HF/4H-SiC(11-20) at 14.9 HF nm⁻², from the clean surface, removal of one surface atom as SiF3(g), 1.07 nm² surface cell by rev-vdW-DF2//r2SCAN+rVV10 (remark: not checked against measurements; a rebuilt layer, which a real surface needn't reach; an upper bound) -> energy required for removal at the least strongly held site found, any ligands being taken from the surface 4.32 eV
F/a-HfO2 at 6.7 F atoms nm⁻², Zr atom (bonded to 4 Cl, and to 2 F of the surface) of intact adsorbed ZrCl4, coverage = 0.84/nm2 by PBEsol ΔSCF on r2SCAN+rVV10 geometries (remark: its lab check passed, but had no case like this; one small patch, and a learned potential made the glass; the surface is metastable, as it has a lower form; its calibration, in a metal, may not carry over; a bond of the surface opens; less sure for a transition metal in a compound) -> EB(Zr 3d5/2) (adsorbate-free surface E_vac = 0, calibrated to one experimental line) 188.38 eV
a-In-Zn-O (cation ratio In:Zn = 5:1), Zn atom (neighbours O at 1.95, 1.96, 2.02 and 2.05 Å; nearest metal Zn at 3.10 Å), defect-free quenched configuration #7 by LAK ΔSCF on r2SCAN geometries (remark: not checked against measurements; a learned potential made the glass) -> Zn 2p core-level binding energy shift relative to the Zn average in the defect-free film 0.02 eV
zinc-blende InP (F-43m), Nb on In's site, net spin 1 μB at charge +1 and 2 μB at charge 0 by r2SCAN + one-dimensional multiphonon theory with HSE06 coupling (remark: other routes probably dominate; depends on where the coupling is taken; such values missed their lab check badly, and real capture can be far faster) -> σn(T = 300 K) for direct multiphonon capture of an electron at a defect of charge +1 1.2e-22 cm²
an S vacancy with added F near the interface of amorphous HfO2 on monolayer MoS2, 1.5 Å into the monolayer MoS2 from interface 1 by HISS (remark: one site in one model; shallow levels aren't counted) -> q_stable at EF = EV(monolayer MoS2) 1 e, lowest-energy charge state when the Fermi level is at the conduction band edge of the MoS2 monolayer -1 e
reaction Rh(CH2CHCHCH2)(Cp)* → Rh(cyclo[CCHCHCHCH])(CH2CHCHCH2)* + H* on Rh(111) precovered with 12.7 H per nm², surface cell area 1.57 nm² by r2SCAN+rVV10//rev-vdW-DF2 (remark: the same calculation in rev-vdW-DF2 missed its lab check on clean surfaces' barriers; an adsorbate's ring lies on the surface, and has nearly left its metal; an adsorbed state may be short-lived; the barrier may be too high, as the path starts above the reactants' lowest state; the slab's lower magnetic state isn't used) -> ETS − EIS, with the adsorbed reactant as initial state 1.59 eV
clean titanium (0001) surface, reaction AlMe3 → AlMe2* + Me* (dissociative adsorption), 1.19 nm² surface cell by RPBE//r2SCAN+rVV10 (remark: not checked against measurements; its electronic state is in doubt; other bonds change too; r2SCAN+rVV10's magnetism here may be an artefact) -> energy of reaction, from isolated reactants to product -2.37 eV
Co (P63/mmc), in tension along [0001], other stresses relaxed by DFT-PBEsol (remark: past the first instability in PBEsol) -> strain perpendicular to both the pulling direction and [2-1-10] at 12.5% axial extension -1.9 %, strain perpendicular to both the pulling direction and [2-1-10] at 15% axial extension -2.2 %, strain perpendicular to both the pulling direction and [2-1-10] at 17.5% axial extension -2.4 %, strain perpendicular to both the pulling direction and [2-1-10] at 20% axial extension -2.7 %, strain perpendicular to both the pulling direction and [2-1-10] at 22.5% axial extension -2.9 %, strain perpendicular to both the pulling direction and [2-1-10] at 25% axial extension -3.1 %
Al7BN8 (Cm), iron at the boron position, chemically ordered alloy by r2SCAN with HSE06 band edges (remark: less sure for a partly filled d or f shell; the host's gap may be too narrow; this method missed its lab check) -> transition level ε(0/1+) measured from the VBM 0.73 eV, donor ionization energy (0/1+) 4.35 eV, acceptor ionization energy (1-/0) 3.24 eV, transition level ε(1-/0) measured down from the CBM 1.85 eV
the transition state of the gas-phase ligand exchange SiHBr3 + BH3 → SiH2Br2 + BH2Br, singlet path by ωB97X-D3(BJ) -> magnitude of ν_imag 183 cm⁻¹, r(Si–B) for the extra bond linking the two reactants 2.28 Å, MBO(Si–B) for the additional bond between reactants 1 and 2 0.30, Hirshfeld partial charge summed over the first reactant's atoms 0.12 e
Ta_Zr in a-Cu50Zr50, site-averaged by RPBE on r2SCAN geometries (remark: not checked against measurements; a learned potential made the glass; only 1 site gave a value; sites were chosen for an easy hop of the host's atom) -> vacancy binding energy, Eb, with a neighbouring Zr vacancy (positive if attractive) -0.38 eV, energy barrier for hopping into an adjacent Zr vacancy 0.61 eV
an antiparallel bilayer of CdI2-type PbCl2 sliding from AbC AcB to AbC BaC stacking, sites lettered from the bottom, anions in capitals by optB86b-vdW (remark: not checked against measurements) -> lattice parameter fixed to that of the isolated monolayer 4.286 Å, change in the electrostatic potential discontinuity, top-side minus bottom-side vacuum 151.8 mV, switchable 2D polarisation (half the magnitude of the change in vertical dipole per unit area) 0.672 pC/m, maximum interlayer shear stress 356 MPa, monolayer (1L) 2D stiffness C11 16.9 N/m, monolayer (1L) 2D stiffness C12 4.4 N/m
a-In–Ga–Zn–O with cation ratio In:Ga:Zn = 1:3:6, O atom (neighbours Ga at 1.92 Å (which has 5 O), Zn at 1.97 Å (5 O), Zn at 1.98 Å (4 O), Zn at 2.08 Å (4 O)), no defects, quench #5, broadening = 1 eV, energy calibrated to expt. ZnO peak by r2SCAN with half a core hole (remark: not checked against measurements; a learned potential made the glass) -> O K-edge σ_abs at peak 1 of 3 1.05 Mb, σ_abs at O K-edge peak 2 of 3 1.10 Mb, oxygen K-edge X-ray absorption cross section at peak 3 of 3 0.98 Mb
interstitial oxygen near the interface between HfSiO4 and Si(001), 0.8 Å into the Si from interface 2, the lower (001) face of Si against HfSiO4, bonded to 2 Si at charge 0, bonded to 1 Hf + 1 Si at charge -2 by HISS (remark: one site in one model; includes a wider rearrangement of the stack; the defect moves or rebonds away from this site; its depth differs with its charge; the same calculation in HSE06 missed its lab check) -> effective correlation energy U (negative for negative-U behavior), charge state -1 -2.69 eV
rhombohedral LaAlO3 (R-3c), Ni on Al's site, net spin 1 μB at charge 0 and 2 μB at charge -1 by DFT-HSE06 (remark: such values missed their lab check) -> full width at half maximum of the emission band at 0 K for electron capture at charge 0 0.60 eV
12.8 N atoms nm⁻² on initially bare CoSi2(111) ending in a Si-Co-Si trilayer, 1.10 nm² surface cell by RPBE//r2SCAN+rVV10 (remark: a rebuilt layer, which a real surface needn't reach) -> work function Φ 4.59 eV, work function shift with respect to the unmodified surface -0.46 eV
silicon adatom on free-standing single-layer 1T-SnS2 by DFT-HSE06 (remark: at one charge the adatom has sunk in, nearly as a split interstitial; the same atoms are lower as another defect; such values missed their lab check) -> transition level ε(1+/2+) measured from the VBM 1.24 eV, transition level ε(1+/2+) measured down from the CBM 1.29 eV, Fermi-level position of the +2/+1 charge-state transition, with the vacuum level as zero -6.21 eV, transition level ε(0/1+) measured from the VBM 1.77 eV, donor ionization energy (0/1+) 0.75 eV, Fermi-level position of the +1/0 charge-state transition, with the vacuum level as zero -5.67 eV
As2Se3 (diarsenic triselenide) (C2/m), lithium at the arsenic position, 4i lattice site, nearest-neighbour shell of 6 Se atoms, mean separation 2.68 Å by r2SCAN+rVV10 with HSE06 band edges (remark: a further charge may be stable; this method missed its lab check) -> maximum stable charge state, q_max 0.00 e, q_min (lowest stable charge state) -2 e
an O vacancy near the interface of amorphous SiO2 on β-Ga2O3(010), 5.8 Å into the amorphous SiO2 from interface 1, at a site bonded to 2 Si by TASK (remark: one site in one model; a metastable level in HSE06; the same calculation in HSE06 missed its lab check) -> (+1/0) charge-state transition level above the valence-band edge of β-Ga2O3 1.18 eV
GeO2/Ge(001) stack, Ge atom (bonded to 5 O at 1.75 to 2.00 Å; 3.3 Å from the defect's centre; 2.9 Å into the amorphous GeO2 from the interface) at interstitial H (charge -1; 0.1 Å into the amorphous GeO2 from the interface) in a stack by HSE06 ΔSCF (remark: atoms' shifts narrowly missed their lab check; one small model of the interface; includes a wider rearrangement of the stack; atoms move off their sites) -> Ge 2p core-level shift (CLS) referenced to the same atom in the defect-free cell -0.53 eV
a-In-Zn-O (cation ratio In:Zn = 1:2), Zn atom (bonded to 4 O; 2.48 Å from the defect) at interstitial H (charge +1; as a hydroxyl; nearest metals Zn at 2.5 Å, Zn at 2.5 Å, Zn at 2.7 Å, Zn at 2.7 Å and In at 2.8 Å) by DFT-r2SCAN (remark: such values missed their lab check; a learned potential made the glass) -> QCC C_Q for Zn-67 19.0 MHz, quadrupolar asymmetry parameter ηQ 0.87
a-Ga-Zn-O (cation ratio Ga:Zn = 2:1), O atom (of a hydroxyl; neighbours Ga at 1.85 Å (which has 4 O), Ga at 1.87 Å (4 O); H at 1.053 Å; 1.05 Å from the defect) at interstitial H (charge +1; as a hydroxyl; nearest metals Ga at 2.2 Å, Ga at 2.4 Å, Ga at 2.6 Å, Ga at 3.1 Å and Zn at 3.3 Å) by HSE06 on r2SCAN geometries (remark: such values missed their lab check; a learned potential made the glass) -> ¹⁷O QCC (C_Q) 5.13 MHz, quadrupolar asymmetry parameter ηQ 0.36
SiO2 on Si0.75Ge0.25(001) strained to Si, Si atom (bonded to 3 Si at 2.35 to 2.54 Å; 2.1 Å from the defect's centre; 6.2 Å into the Si0.75Ge0.25 from the interface) at a Ge vacancy (charge 0; 7.7 Å into the Si0.75Ge0.25 from the interface) in a stack by HSE06 ΔSCF (remark: atoms' shifts narrowly missed their lab check; one small model of the interface; the alloy is an ordered stand-in; the frozen core made Si's shifts 12% too large in test molecules) -> Si 2p core-level shift (CLS) referenced to the same atom in the defect-free cell 0.03 eV
(110) face of silicon with one hydrogen atom chemisorbed on every outermost atom, reaction Si-H* + AlMe3 → Si-AlMe2* + CH4 (ligand exchange on a hydrogen-ended surface), 1.25 nm² supercell by transition-state theory on HSE06-D3(BJ)//r2SCAN+rVV10 (remark: not checked against measurements) -> log10 of the pseudo-first-order rate constant (s⁻¹) for reaction of a free site with the gas at 1 Torr and 100 °C -8.3, log10 of the pseudo-first-order rate constant (s⁻¹) for reaction of a free site with the gas at 1 Torr and 200 °C -6.5, log10 of the pseudo-first-order rate constant (s⁻¹) for reaction of a free site with the gas at 1 Torr and 300 °C -5.3, log10 of the pseudo-first-order rate constant (s⁻¹) for reaction of a free site with the gas at 1 Torr and 400 °C -4.5, log10 k for the surface reaction of the adsorbed reactant (k in s⁻¹, 100 °C) -2.2, log10 k for the surface reaction of the adsorbed reactant (k in s⁻¹, 200 °C) 1.0
a-In–Ga–Zn–O with cation ratio In:Ga:Zn = 2:1:3, O atom (bonded to 2 In and 2 Zn; 4.00 Å from the defect) at an O vacancy holding one H (charge -1; as H on metal; the missing O was bonded to 2 In, 1 Ga and 1 Zn; nearest metals In at 1.8 Å, In at 2.2 Å, Ga at 2.4 Å, Zn at 2.8 Å and Zn at 3.4 Å) by LAK on r2SCAN geometries (remark: such values missed their lab check; a learned potential made the glass; it may ionize in a larger cell; metals trap two of the electrons, and in HSE06 such forms are almost never as stable as charge +1; includes a lasting rearrangement of the glass) -> ¹⁷O QCC (C_Q) 3.54 MHz
diamond:Al (Fd-3m host, 1.56% Al occupancy of the C sites, 2.8×10²¹ dopants per cm³), non-SOC calculation, ordered array of neutral impurities, host at its undoped r2SCAN lattice constants by HSE06 on r2SCAN geometries (remark: not checked against measurements; its carriers are neither clearly free nor bound) -> CBM shift upon doping, with host-core alignment 0.068 eV, spectral weight PKm(k) of the conduction band edge state 94 %, atom-projected weight of Al at the conduction band edge EC 2.5 %
pristine Al(111) slab, band of the Al-Mo stretch of Mo bonded to four Al, two Cl and O (mixed with the motion of the slab's own bonds; one mode per cell) at the reacting site after the step MoO2Cl2 → MoOCl2* + O*, cell area 1.1 nm² by r2SCAN+rVV10 (remark: the product may have lower forms) -> average bond length for the stretching mode 2.630 Å, Cartesian force constant of the bonded pair projected onto the bond axis 4.2 eV/Å²
Si-H bond cleavage in SiH(GeH3)2-H, a SiGe cluster model, by aqueous acid hydrolysis with H3O⁺, 3 more waters included explicitly, 1 mol dm⁻³ etchant, proceeds directly with no adduct by LC-ωPBE-D3(BJ)/SMD//B3LYP-D4 (remark: this method missed its lab check; probably too high, as the hydronium must stay beside the bond) -> relative Gibbs energy of the pre-reactive complex (25 °C, separated reactants as zero) 32.1 kJ mol⁻¹, transition-state Gibbs energy with respect to the separated reactants at 25 °C (Si-O bond forming, Si-H bond breaking, 3 hydrogen transfers) 134.2 kJ mol⁻¹, relative Gibbs energy of the post-reaction complex (25 °C, separated reactants as zero) -7.4 kJ mol⁻¹
freely suspended single-layer graphene, one impact of a neutral 25 eV Kr atom, incident along the normal, aimed at a point 0.1 Å from the highest C atom, on a line that passes 0.10 Å from C at the top and 1.36 Å from C at the top, slab at 0 K, at the moment of the greatest force on the projectile by r2SCAN+rVV10 on r2SCAN geometries (remark: not checked against measurements; one trajectory, not a mean) -> potential energy relative to the slab at rest and the projectile at infinity 10.10 eV
rutile titanium(IV) oxide, palladium at the titanium position, charge +1, spin 1/2, about C1 symmetry, nucleus: Ti with 6 O at 1.80 to 2.16 Å, 2.16 Å from the atom with the most spin by r2SCAN on HSE06 geometries (remark: a lower, rearranged state exists) -> Voronoi atomic spin population ρ -0.015 electrons
non-crystalline Si2N2O with functional groups at areal densities of 1.7 nm⁻² (NH2), 3.4 nm⁻² (OH) and 3.4 nm⁻² (NH), etch step (*O)SiF3 + HF(g) + HF(g) → *OH + HF(g) + SiF4(g) (HF breaking the last Si-O back bond, with a second HF as the proton's relay; once the site has reacted with 2 HF; the site also has a dative bond to *NH2), Si site (starting bonds F 1.64, F 1.64, F 1.67, N 1.75, O 1.77 Å) whose 1.77 Å bond is broken, cell area 1.18 nm² by HSE06-D3(BJ)//r2SCAN+rVV10 (remark: not checked against measurements; its edge-sharing tetrahedra may be unusually reactive; one patch of a glass that a learned potential made; one site of one small amorphous model; the reference surface relaxed to a lower form; the surface is metastable, as it has a lower form) -> reaction energy from separated reactants to separated products -0.21 eV
amorphous SiOCN with 11% H (modelled as Si40O40N18C10H14), reaction Si-N + H2S → Si-SH + H-N of one molecule with one Si-N bond, at one 1.72 Å bond picked for a low transition state, with the attacked Si bonded to 1 O and 3 N, and the leaving N to 1 H and 2 Si at angles of 116° and 116° to the bond, in the product by r2SCAN+rVV10 (remark: the glass is a bond-switching model; the attacked bond doesn't fully break) -> net Bader charge of the silicon atom under attack 3.06 e, atoms-in-molecules (AIM) net charge of the leaving nitrogen -1.70 e, Bader charge on the S atom of the molecule -0.66 e, Bader charge of the transferred hydrogen 0.46 e